Calculated properties

According to r2SCAN meta-GGA, Na₆VH₈ [Fm3̄m] has a nearest neighbours (V–H) of 1.90 Å and a nearest neighbours (Na–H) of 2.33 Å.
According to r2SCAN meta-GGA, Sr₃Mg₂Zn₇ [R3̄m] has a nearest neighbours (Zn–Zn) of 2.77 Å, a nearest neighbours (Mg–Zn) of 2.81 Å, a nearest neighbours (Sr–Zn) of 3.28 Å and a nearest neighbours (Sr–Mg) of 3.35 Å.
At the r2SCAN meta-GGA level, Ni₆GaB₂ [Immm] shows a nearest neighbours (B–B) of 1.81 Å, a nearest neighbours (Ni–B) of 2.00 Å and a nearest neighbours (Ni–Ga) of 2.32 Å.
At the r²SCAN+rVV10 level, C₁₂H₁₂CdO₆ [C222₁] shows a nearest neighbours (H–O) of 0.98 Å, a nearest neighbours (H–C) of 1.08 Å, a nearest neighbours (C–O) of 1.27 Å, a nearest neighbours (C–C) of 1.34 Å and a nearest neighbours (Cd–O) of 2.22 Å.
According to r2SCAN meta-GGA, LiBaYS3 [Cmcm] has a nearest neighbours (Li–S) of 2.37 Å, a nearest neighbours (Y–S) of 2.72 Å and a nearest neighbours (Ba–S) of 3.17 Å.
At the r2SCAN meta-GGA level, Ag4Ga [I4/m] shows a nearest neighbours (Ag–Ga) of 2.83 Å.
At the r2SCAN meta-GGA level, TaRuAs [Pnma] shows a nearest neighbours (Ru–As) of 2.43 Å and a nearest neighbours (Ta–As) of 2.68 Å.
At the r2SCAN meta-GGA level, Y₄ZnN₂S [P6̄m2] shows a nearest neighbours (Y–N) of 2.40 Å, a nearest neighbours (Y–S) of 2.80 Å and a nearest neighbours (Y–Zn) of 3.02 Å.
According to r²SCAN+rVV10, Tl₆IBr₃F₂ [C2/m] has a nearest neighbours (Tl–F) of 2.45 Å, a nearest neighbours (Tl–Br) of 3.09 Å and a nearest neighbours (Tl–I) of 3.40 Å.
At the r²SCAN+U level, Y2MgMnO6 [P21/c] shows a nearest neighbours (Mn–O) of 1.90 Å, a nearest neighbours (Mg–O) of 2.03 Å and a nearest neighbours (Y–O) of 2.24 Å.
At the r2SCAN meta-GGA level, La₂Pd₃PtP₄ [P4̄m2] shows a nearest neighbours (Pd–P) of 2.43 Å, a nearest neighbours (Pt–P) of 2.50 Å and a nearest neighbours (La–P) of 3.19 Å.
According to r2SCAN meta-GGA, NiPt₂Zn₈ [Immm] has a nearest neighbours (Ni–Zn) of 2.50 Å, a nearest neighbours (Pt–Zn) of 2.59 Å and a nearest neighbours (Zn–Zn) of 2.59 Å.
At the r2SCAN meta-GGA level, Ba₂PdTiO₆ [Fm3̄m] shows a nearest neighbours (Ti–O) of 1.97 Å, a nearest neighbours (Pd–O) of 2.03 Å and a nearest neighbours (Ba–O) of 2.83 Å.
According to r2SCAN meta-GGA, V₃InC [Cmcm] has a nearest neighbours (V–C) of 1.98 Å and a nearest neighbours (V–In) of 2.76 Å.
According to r2SCAN meta-GGA, Ba2CuAu2 [C2/m] has a nearest neighbours (Cu–Au) of 2.61 Å and a nearest neighbours (Ba–Au) of 3.31 Å.
At the r2SCAN meta-GGA level, Ca₄AlGe₃ [Pmm2] shows a nearest neighbours (Al–Ge) of 2.57 Å, a nearest neighbours (Ge–Ge) of 2.60 Å and a nearest neighbours (Ca–Ge) of 3.10 Å.
At the r2SCAN meta-GGA level, CrMnAl₄ [P4/mmm] shows a nearest neighbours (Cr–Al) of 2.59 Å and a nearest neighbours (Mn–Al) of 2.60 Å.
At the r2SCAN meta-GGA level, Sc₄GaBiN [Cmcm] shows a nearest neighbours (Sc–N) of 2.17 Å, a nearest neighbours (Sc–Bi) of 2.96 Å and a nearest neighbours (Sc–Ga) of 2.96 Å.
At the r2SCAN meta-GGA level, Cu₂Ag₂Au₅ [C2/m] shows a nearest neighbours (Cu–Au) of 2.75 Å and a nearest neighbours (Ag–Au) of 2.80 Å.
According to r²SCAN+rVV10, GdSiBr [P-3m1] has a nearest neighbours (Si–Si) of 2.34 Å and a nearest neighbours (Gd–Br) of 2.96 Å.
According to r2SCAN meta-GGA, La₂OSe₂ [P2₁/c] has a nearest neighbours (La–O) of 2.41 Å and a nearest neighbours (La–Se) of 2.99 Å.
According to r2SCAN meta-GGA, ScNbPt₂Sn₂ [Pmn2₁] has a nearest neighbours (Nb–Pt) of 2.60 Å, a nearest neighbours (Pt–Sn) of 2.69 Å and a nearest neighbours (Sc–Pt) of 2.75 Å.
At the r2SCAN meta-GGA level, Sc₂In₃ [P4/m] shows a nearest neighbours (In–In) of 3.02 Å and a nearest neighbours (Sc–In) of 3.03 Å.
According to r²SCAN+U, CuMgMn₃O₈ [Cm] has a nearest neighbours (Mn–O) of 1.84 Å, a nearest neighbours (Mg–O) of 1.93 Å and a nearest neighbours (Cu–O) of 1.97 Å.
At the r²SCAN+rVV10 level, Tl₅RhO₄ [C2/m] shows a nearest neighbours (Rh–O) of 2.05 Å and a nearest neighbours (Tl–O) of 2.42 Å.
According to r²SCAN+rVV10, Cs2MgSn3Se8 [P212121] has a nearest neighbours (Sn–Se) of 2.48 Å, a nearest neighbours (Mg–Se) of 2.56 Å and a nearest neighbours (Cs–Se) of 3.67 Å.
According to r2SCAN meta-GGA, Nb₂Pt₉Zn [P4/mmm] has a nearest neighbours (Nb–Pt) of 2.71 Å, a nearest neighbours (Pt–Pt) of 2.78 Å and a nearest neighbours (Pt–Zn) of 2.80 Å.
At the r2SCAN meta-GGA level, Sc₂MgFe [P4/mmm] shows a nearest neighbours (Sc–Fe) of 2.75 Å and a nearest neighbours (Mg–Mg) of 3.23 Å.
At the r²SCAN+rVV10 level, BiBrCl₂ [Cm] shows a nearest neighbours (Bi–Cl) of 2.73 Å and a nearest neighbours (Bi–Br) of 2.86 Å.
At the r²SCAN+rVV10 level, CsK₂LiBr₄ [Cmcm] shows a nearest neighbours (Li–Br) of 2.48 Å, a nearest neighbours (K–Br) of 3.18 Å and a nearest neighbours (Cs–Br) of 3.66 Å.
According to r2SCAN meta-GGA, Li₂HgPb [P4/mmm] has a nearest neighbours (Li–Hg) of 2.87 Å and a nearest neighbours (Li–Pb) of 3.06 Å.
According to r2SCAN meta-GGA, Cu₂O [Imma] has a nearest neighbours (Cu–O) of 1.85 Å.